pristine W(100), one impact of a neutral 15 eV He atom, target at 0 K, bombarded at normal incidence, line of incidence 1.63 Å from W in the surface plane and 1.06 Å from W 1.5 Å beneath it, depth zero at the highest host atom, negative on the vacuum side / r²SCAN molecular dynamics (remark: one trajectory, not a mean) / projectile depth after 116.9 fs -3.27 Å
pristine Pt(111), one impact of a neutral 4 eV Xe atom, projectile launched 45° from the normal, aimed to miss one top-layer platinum atom by 0.88 Å and another by 1.29 Å, 0 K substrate, depths taken from the highest host atom, negative above it / r²SCAN molecular dynamics (remark: one trajectory, not a mean) / projectile depth after 149.2 fs -1.99 Å / projectile depth after 179.2 fs -2.10 Å / projectile depth after 215.2 fs -2.49 Å / projectile depth after 251.2 fs -2.95 Å / projectile depth after 323.2 fs -3.89 Å / projectile depth after 359.2 fs -4.35 Å
(0001)-oriented graphite, one impact of a neutral 5 eV Ar atom, projectile launched 60° from the normal, aimed to miss one top-layer carbon atom by 1.38 Å and another by 1.31 Å, 0 K substrate, depths taken from the highest host atom, negative above it / r²SCAN molecular dynamics (remark: one trajectory, not a mean) / projectile depth after 88.4 fs -2.38 Å / projectile depth after 119.6 fs -2.82 Å / projectile depth after 135.2 fs -3.07 Å / projectile depth after 150.7 fs -3.33 Å / projectile depth after 181.9 fs -3.86 Å
Br-passivated 2×1 Si(100) surface with each dimer atom capped by a single Br, one impact of a neutral 25 eV Ar atom, incident along the normal, aimed at a point 0.1 Å from the highest Si atom, on a line that passes 0.77 Å from Br 2.1 Å above the top and 0.10 Å from Si at the top, slab at 0 K, depths below the host's highest atom, negative above it / r²SCAN molecular dynamics (remark: one trajectory, not a mean) / projectile depth after 1.2 fs -5.87 Å / projectile depth after 7.1 fs -5.22 Å / projectile depth after 13 fs -4.57 Å / projectile depth after 19.2 fs -3.93 Å / projectile depth after 26.9 fs -3.33 Å / projectile depth after 28.7 fs -3.25 Å
single MoS$_2$ sheet, one impact of a neutral 15 eV Ar atom, target at 0 K, bombarded at normal incidence, line of incidence 1.44 and 1.89 Å from two S atoms in the top surface plane, depth zero at the highest host atom, negative on the vacuum side / r²SCAN molecular dynamics (remark: one trajectory, not a mean) / projectile depth after 70.3 fs -0.70 Å / projectile depth after 88.2 fs -1.36 Å / projectile depth after 101.4 fs -2.01 Å / projectile depth after 113.9 fs -2.66 Å / projectile depth after 126.2 fs -3.31 Å
HfO$_2$(-111) (monoclinic, fluorinated, 18.3 F/nm²), one impact of a neutral 25 eV Ar atom, incident along the normal, aimed at a point 0.1 Å from the highest atom, which is F, on a line that passes 0.08 Å from F 1.8 Å above the top and 0.69 Å from Hf at the top, slab at 0 K, depths below the host's highest atom, negative above it / r²SCAN molecular dynamics (remark: one trajectory, not a mean) / projectile depth after 1.2 fs -5.00 Å / projectile depth after 7.1 fs -4.35 Å / projectile depth after 13.1 fs -3.70 Å / projectile depth after 19.9 fs -3.07 Å / projectile depth after 21.6 fs -2.96 Å / projectile depth after 55.3 fs -2.87 Å